Simulation summary

CuNbPt [P-6m2] by r²SCAN → Bader volume averaged over Nb sites 13.2 Å³, Bader volume averaged over Pt sites 18.9 Å³, Bader volume averaged over Cu sites 12.3 Å³
SrLaAu10 [Pmmm] by r²SCAN → Bader volume averaged over Sr sites 19.0 Å³, Bader volume averaged over La sites 22.4 Å³, Bader volume averaged over Au sites 21.3 Å³
C5H4LiNO3S [P-1] by r2SCAN+rVV10 → Bader volume averaged over Li sites 3.1 Å³, Bader volume averaged over C sites 10.4 Å³, Bader volume averaged over O sites 18.3 Å³, Bader volume averaged over N sites 16.2 Å³, Bader volume averaged over H sites 6.3 Å³, Bader volume averaged over S sites 5.0 Å³
Y2(SeO3)3 [P-1] by r²SCAN → Bader volume averaged over Y sites 12.4 Å³, Bader volume averaged over Se sites 16.1 Å³, Bader volume averaged over O sites 15.7 Å³
InMg2Sn2 [Cmmm] by r²SCAN → Bader volume averaged over Mg sites 7.9 Å³, Bader volume averaged over In sites 35.5 Å³, Bader volume averaged over Sn sites 38.5 Å³
CaMgPd2 [P4/mmm] by r²SCAN → Bader volume averaged over Ca sites 13.2 Å³, Bader volume averaged over Mg sites 5.8 Å³, Bader volume averaged over Pd sites 27.5 Å³
GeP3Se4Y8 [R-3m] by r²SCAN → Bader volume averaged over Y sites 15.6 Å³, Bader volume averaged over Ge sites 33.2 Å³, Bader volume averaged over P sites 31.1 Å³, Bader volume averaged over Se sites 32.4 Å³
Cu2RuZr3 [P4/mmm] by r²SCAN → Bader volume averaged over Zr sites 14.8 Å³, Bader volume averaged over Ru sites 22.2 Å³, Bader volume averaged over Cu sites 18.7 Å³
BaCu3Sb2 [C2/m] by r²SCAN → Bader volume averaged over Ba sites 28.2 Å³, Bader volume averaged over Cu sites 14.7 Å³, Bader volume averaged over Sb sites 31.1 Å³
Zr6SbN [R-3] by r²SCAN → Bader volume averaged over Zr sites 20.0 Å³, Bader volume averaged over Sb sites 31.3 Å³, Bader volume averaged over N sites 12.4 Å³
CeI6Mg [P-31m] by r2SCAN+rVV10 → Bader volume averaged over Ce sites 20.2 Å³, Bader volume averaged over Mg sites 6.5 Å³, Bader volume averaged over I sites 50.0 Å³
AlCuLa2Se5 [Cmc21] by r²SCAN → Bader volume averaged over La sites 21.5 Å³, Bader volume averaged over Cu sites 14.3 Å³, Bader volume averaged over Al sites 6.2 Å³, Bader volume averaged over Se sites 31.0 Å³
C26H36NiO4P2 [P-1] by r2SCAN+rVV10 → Bader volume averaged over Ni sites 9.3 Å³, Bader volume averaged over H sites 6.9 Å³, Bader volume averaged over C sites 11.0 Å³, Bader volume averaged over P sites 11.3 Å³, Bader volume averaged over O sites 14.9 Å³
ordered Ba0.5Ca0.5ZnGe [P-3m1] by r²SCAN → Bader volume averaged over Ba sites 28.5 Å³, Bader volume averaged over Ca sites 14.4 Å³, Bader volume averaged over Zn sites 20.4 Å³, Bader volume averaged over Ge sites 31.3 Å³
BiF6HgRb [P312] by r²SCAN → Bader volume averaged over Rb sites 28.4 Å³, Bader volume averaged over Bi sites 18.3 Å³, Bader volume averaged over Hg sites 19.5 Å³, Bader volume averaged over F sites 18.4 Å³
CuSe3SrTm [Cmcm] by r²SCAN → Bader volume averaged over Sr sites 19.4 Å³, Bader volume averaged over Tm sites 14.8 Å³, Bader volume averaged over Cu sites 14.2 Å³, Bader volume averaged over Se sites 31.8 Å³
BaRhSi [P4/nmm] by r2SCAN+rVV10 → Bader volume averaged over Ba sites 39.4 Å³, Bader volume averaged over Rh sites 20.1 Å³, Bader volume averaged over Si sites 23.2 Å³
Ir2Zr5 [C2/c] by r²SCAN → Bader volume averaged over Zr sites 17.7 Å³, Bader volume averaged over Ir sites 31.4 Å³
C13H10N2O6S [P-1] by r2SCAN+rVV10 → Bader volume averaged over C sites 10.0 Å³, Bader volume averaged over H sites 5.2 Å³, Bader volume averaged over O sites 16.5 Å³, Bader volume averaged over N sites 10.2 Å³, Bader volume averaged over S sites 5.5 Å³
Gd2Se2Te [Immm] by r2SCAN+rVV10 → Bader volume averaged over Gd sites 17.9 Å³, Bader volume averaged over Te sites 51.1 Å³, Bader volume averaged over Se sites 37.6 Å³
Rh5SbZr2 [Pbam] by r²SCAN → Bader volume averaged over Zr sites 12.1 Å³, Bader volume averaged over Rh sites 17.3 Å³, Bader volume averaged over Sb sites 17.4 Å³
K2S6Y2Zr [C2/m] by r2SCAN+rVV10 → Bader volume averaged over K sites 21.5 Å³, Bader volume averaged over Y sites 14.3 Å³, Bader volume averaged over Zr sites 12.5 Å³, Bader volume averaged over S sites 33.4 Å³
N8O6P6Ra3 [P-3] by r²SCAN → Bader volume averaged over Ra sites 27.2 Å³, Bader volume averaged over P sites 3.3 Å³, Bader volume averaged over O sites 15.4 Å³, Bader volume averaged over N sites 15.2 Å³
Cu2PdTiZn [P21/m] by r²SCAN → Bader volume averaged over Ti sites 10.0 Å³, Bader volume averaged over Pd sites 17.3 Å³, Bader volume averaged over Cu sites 13.4 Å³, Bader volume averaged over Zn sites 13.3 Å³
Al4GaPt [I41/amd] by r²SCAN → Bader volume averaged over Pt sites 40.4 Å³, Bader volume averaged over Ga sites 31.4 Å³, Bader volume averaged over Al sites 8.4 Å³
FeSiTi [Pnma] by r²SCAN → Bader volume averaged over Ti sites 10.1 Å³, Bader volume averaged over Fe sites 13.0 Å³, Bader volume averaged over Si sites 17.1 Å³
La2PtAuAl6 [P4mm] by r²SCAN → Bader volume averaged over La sites 22.7 Å³, Bader volume averaged over Pt sites 36.3 Å³, Bader volume averaged over Au sites 35.6 Å³, Bader volume averaged over Al sites 14.9 Å³
CuPuS3Tl [Cmcm] by r²SCAN → Bader volume averaged over Tl sites 30.0 Å³, Bader volume averaged over Cu sites 13.0 Å³, Bader volume averaged over Pu sites 18.6 Å³, Bader volume averaged over S sites 27.2 Å³
InSi3Y4 [Pmm2] by r²SCAN → Bader volume averaged over Y sites 17.3 Å³, Bader volume averaged over In sites 31.3 Å³, Bader volume averaged over Si sites 28.7 Å³
AlTi2Zr [Amm2] by r²SCAN → Bader volume averaged over Zr sites 19.6 Å³, Bader volume averaged over Ti sites 15.3 Å³, Bader volume averaged over Al sites 22.7 Å³
In2NiSr [Cmcm] by r²SCAN → Bader volume averaged over Sr sites 20.5 Å³, Bader volume averaged over Ni sites 20.0 Å³, Bader volume averaged over In sites 29.4 Å³
C2RhSr [Amm2] by r²SCAN → Bader volume averaged over Sr sites 17.5 Å³, Bader volume averaged over Rh sites 20.2 Å³, Bader volume averaged over C sites 12.2 Å³